DFT results

We ran PET-MAD-S 1.6 (machine-learned potential) on monoclinic Cu2HgSnSeS2Te [Cm] and found that its volume is 24.3 Å³ per atom.